AgLa2F8 in C2/m, #12 by PET-MAD-S 1.6 (machine-learned potential) => formation energy -3.55 eV/atom